At the HSE level, a vacant C site near the interface of SiO₂ on 4H-SiC(1-100) (3.7 Å inside the 4H-SiC as measured from interface 1, site with 4 bonds to Si) (remark: one site in one model) shows a total spin magnetisation in charge state 0 of 0.00 μ_B and a d_min(Si–Si) across the vacancy, q = 0 of 2.74 Å.

At the HSE06+D3(BJ) level, an O vacancy with 2 N in place of 2 O beside it near the interface of amorphous HfO2 on monolayer WS2 (1.1 Å from interface 1 on the amorphous HfO₂ side) (remark: one site in one model; involves a charge at which two N have bonded as N2 or its anion) shows a total spin magnetisation in charge state +3 of 1 μ_B and a largest local magnetic moment by Hirshfeld analysis, on N, charge state +3 of 0.44 μ_B.

At the HSE level, interstitial C near the interface of amorphous HfO2 on amorphous InGaZn4O7 (0.4 Å into the amorphous HfO2 from interface 2, bonded to 3 O at charge +4, bonded to 2 O + 1 Zn at charge +2) (remark: one site in one model) shows a total spin magnetisation in charge state +2 of 0.00 μ_B, a nearest-neighbour distance of the C atom (C–O), q = +2 of 1.244 Å and an IAO atomic charge of C for the defect in charge state +2 of 0.11 e.

At the HSE level, a Si-site vacancy close to the SiO₂/Si₀.₇₅Ge₀.₂₅(001) interface with relaxed Si₀.₇₅Ge₀.₂₅ (distance into Si₀.₇₅Ge₀.₂₅ from interface 1: 3.8 Å, first coordination shell of 1 Ge and 3 Si) (remark: one site in one model; the defect moves or rebonds away from this site) shows a total spin magnetisation in charge state -1 of 1 μ_B, a closest Si···Ge approach across the vacancy at charge state -1 of 2.44 Å and a largest local magnetic moment by Hirshfeld analysis, on Si, charge state -1 of 0.18 μ_B.

At the HSE level, •Ge(Ge)_3 with added F near the interface between nitrided GeO₂ and Ge(001) (at a depth of 0.9 Å in the Ge from interface 2) (remark: one site in one model; the defect moves or rebonds away from this site) shows a total spin magnetisation in charge state -1 of 1 μ_B, a nearest-neighbour distance of the F atom (F–Ge), q = -1 of 1.773 Å, an IAO atomic charge of F for the defect in charge state -1 of -0.53 e and a largest local magnetic moment by Hirshfeld analysis, on Ge, charge state -1 of 0.42 μ_B.

At the HSE level, interstitial Si near the interface of HfO2/SiO2 on Si(001) (1.7 Å into the amorphous SiO2 from interface 2, the first interface of SiO2 with HfO2, bonded to 2 O at charge +2, bonded to 3 O + 1 Si at charge 0) (remark: one site in one model) shows a total spin magnetisation in charge state +1 of 1 μ_B, a nearest-neighbour distance of the Si atom (Si–O), q = +1 of 1.760 Å, an IAO atomic charge of Si for the defect in charge state +1 of 0.55 e and a largest local magnetic moment by Hirshfeld analysis, on Si, charge state +1 of 0.54 μ_B.

According to HSE, N on O's site near the interface of amorphous Al2O3 on amorphous InGaZnO4 (0.6 Å into the amorphous InGaZnO4 from interface 2, at a site bonded to 1 Al + 1 Ga + 1 In) (remark: one site in one model) has a total spin magnetisation in charge state +2 of 1 μ_B, a nearest-neighbour distance of the N atom (N–O), q = +2 of 1.327 Å, an IAO atomic charge of N for the defect in charge state +2 of -0.26 e and a largest local magnetic moment by Hirshfeld analysis, on N, charge state +2 of 0.61 μ_B.

According to HSE, interstitial O near the SiO₂/GaN(1-100) interface (0.6 Å into the amorphous SiO2 from interface 1, bonded to 2 Si at charge 0) (remark: one site in one model; the defect moves or rebonds away from this site) has a total spin magnetisation in charge state 0 of 0.00 μ_B, a nearest-neighbour distance of the O atom (O–Si), q = 0 of 1.596 Å and an IAO atomic charge of O for the defect in charge state 0 of -0.90 e.

According to rev-vdW-DF2 on r2SCAN+rVV10 geometries, one C atom on free-standing pristine monolayer 1H-WSe2 (where it lands) has a total magnetic moment μ_tot (spin contribution) of 2 μ_B.

At the HSE level, a vacancy on an As site with H incorporated, near the interface of Al₂O₃ on In₀.₅Ga₀.₅As(001) with As termination (1.1 Å deep in In₀.₅Ga₀.₅As, interface 1, top As-terminated In₀.₅Ga₀.₅As(001)/Al₂O₃ interface) (remark: one site in one model) shows a total spin magnetisation in charge state +1 of 1 μ_B, a nearest-neighbour distance of the H atom (H–Ga), q = +1 of 1.606 Å, an IAO atomic charge of H for the defect in charge state +1 of -0.12 e and a largest local magnetic moment by Hirshfeld analysis, on In, charge state +1 of 0.35 μ_B.

At the HSE level, the Hf_Si point defect near the HfO₂/Si(001) interface (at 0.4 Å from interface 2 into a-HfO₂ (bottom Si(001) face / a-HfO₂), site bonded to 2 O plus 2 Si) (remark: one site in one model) shows a total spin magnetisation in charge state 0 of 0.00 μ_B, a nearest-neighbour distance of the Hf atom (Hf–O), q = 0 of 1.846 Å and an IAO atomic charge of Hf for the defect in charge state 0 of 1.35 e.

At the HSE level, a •N≡Ga2Al dangling bond with an added F, near the interface of Si₃N₄ on polar-face Al₀.₂₅Ga₀.₇₅N (1.1 Å deep in Al₀.₂₅Ga₀.₇₅N, interface 2, N-face (000-1) Al₀.₂₅Ga₀.₇₅N/Si₃N₄) (remark: one site in one model; the passivant doesn't stay bonded at the defect; the defect moves or rebonds away from this site; its depth differs with its charge) shows a total spin magnetisation in charge state -1 of 1 μ_B, a nearest-neighbour distance of the F atom (F–Al), q = -1 of 1.733 Å, an IAO atomic charge of F for the defect in charge state -1 of -0.59 e and a largest local magnetic moment by Hirshfeld analysis, on N, charge state -1 of 0.64 μ_B.

At the HSE06-D3(BJ) on r2SCAN+rVV10 geometries level, one N2 molecule on free-standing monolayer 1H-MoS2 with a vacancy of one Mo and all its six S neighbours (at the transition state for passing through) (remark: the gas bonds to the opening on its way, and may stay there; the molecule can also react with the sheet) shows a total magnetic moment μ_tot (spin contribution) of 6 μ_B, a largest antiparallel local magnetic moment (magnitude, within the PAW sphere) of 0.23 μ_B, a largest site-projected magnetic moment, absolute value within its PAW sphere of 1.39 μ_B and a theoretical E_g at Γ (74-atom periodic sheet) of 0.72 eV.

According to HSE, an O-vacancy complex with 2 N in place of 2 neighboring O, near the interface between amorphous ZrO₂ and the amorphous Al₂O₃ beneath it (0.1 Å from interface 1 on the amorphous Al₂O₃ side) (remark: one site in one model; involves a charge at which two N have bonded as N2 or its anion) has a total spin magnetisation in charge state +6 of 0.00 μ_B.

According to HSE, an O vacancy with added F near the interface of amorphous Al₂O₃ on β-Ga₂O₃(-201) (6.0 Å deep, β-Ga₂O₃ side of interface 1) (remark: one site in one model) has a total spin magnetisation in charge state +1 of 0.00 μ_B, a nearest-neighbour distance of the F atom (F–Ga), q = +1 of 1.957 Å and an IAO atomic charge of F for the defect in charge state +1 of -0.44 e.

At the HSE level, a Si dangling bond (backed by three N) with added NH2 near the interface of Si3N4 on the polar faces of GaN (5.1 Å into the amorphous Si3N4 from interface 2, the N face, (000-1), of GaN against Si3N4) (remark: one site in one model) shows a total spin magnetisation in charge state 0 of 0.00 μ_B.

According to HSE, Si substituting for Hf near the a-HfO₂/a-In₃GaZn₂O₈ interface (distance to interface 1 = 2.5 Å, in a-HfO₂, O coordination number 8) (remark: one site in one model) has a total spin magnetisation in charge state +2 of 0.00 μ_B, a nearest-neighbour distance of the Si atom (Si–O), q = +2 of 1.684 Å and an IAO atomic charge of Si for the defect in charge state +2 of 1.61 e.

At the r2SCAN+rVV10 level, one CH₄ molecule on free-standing graphene with a six-atom pore (one ring) (at the bottom of the physisorption potential well) (remark: the molecule can also react with the sheet) shows a total magnetic moment μ_tot (spin contribution) of 0.00 μ_B, a largest antiparallel local magnetic moment (magnitude, within the PAW sphere) of 0.58 μ_B and a largest site-projected magnetic moment, absolute value within its PAW sphere of 0.58 μ_B.

At the HSE level, interstitial O near the interface of orthorhombic HfO2(100) on amorphous SiO2 (1.2 Å into the amorphous SiO2 from interface 1, bonded to 2 O at charge +2, bonded to 1 Hf + 1 Si at charge -2) (remark: one site in one model) shows a total spin magnetisation in charge state -2 of 0.00 μ_B, a nearest-neighbour distance of the O atom (O–Si), q = -2 of 1.603 Å and an IAO atomic charge of O for the defect in charge state -2 of -0.85 e.

According to HSE, an O vacancy near the interface of amorphous La2O3 on amorphous SiO2 (1.5 Å into the amorphous SiO2 from interface 2, at a site bonded to 1 La + 2 Si) (remark: one site in one model) has a total spin magnetisation in charge state +2 of 0.00 μ_B and a closest Si···La approach across the vacancy at charge state +2 of 3.56 Å.

According to HSE, Ge on Si's site near the interface of Si4O5N2 on Si(001) (1.4 Å into the amorphous Si4O5N2 from interface 2, at a site bonded to 1 N + 3 O) (remark: one site in one model) has a total spin magnetisation in charge state 0 of 0.00 μ_B, a nearest-neighbour distance of the Ge atom (Ge–O), q = 0 of 1.751 Å and an IAO atomic charge of Ge for the defect in charge state 0 of 1.17 e.

At the HSE level, a Si dangling bond backed by two O and one Ge near the interface of SiO₂ on the (001) face of Ge (1.1 Å from interface 2 on the amorphous SiO₂ side) (remark: one site in one model) shows a total spin magnetisation in charge state +1 of 0.00 μ_B, a nearest-neighbour distance of the Si atom (Si–O), q = +1 of 1.586 Å and an IAO atomic charge of Si for the defect in charge state +1 of 1.46 e.

At the HSE level, an O vacancy near the interface of HfO2 on In-terminated InP(001) (1.2 Å into the amorphous HfO2 from interface 1, the upper cation-terminated (001) face of InP against HfO2, at a site bonded to 2 Hf + 1 In) (remark: one site in one model) shows a total spin magnetisation in charge state +1 of 1 μ_B, a closest In···Hf approach across the vacancy at charge state +1 of 3.27 Å and a largest local magnetic moment by Hirshfeld analysis, on In, charge state +1 of 0.44 μ_B.

According to HSE, interstitial H near the interface of HfO2/SiO2 on Si0.75Ge0.25(001) strained to Si (3.7 Å into the Si0.75Ge0.25 from interface 1, the upper (001) face of Si0.75Ge0.25 against SiO2, bonded to 2 Si at charge +1, bonded to 1 Si at charge -1) (remark: one site in one model) has a total spin magnetisation in charge state +1 of 0.00 μ_B, a nearest-neighbour distance of the H atom (H–Si), q = +1 of 1.602 Å and an IAO atomic charge of H for the defect in charge state +1 of -0.14 e.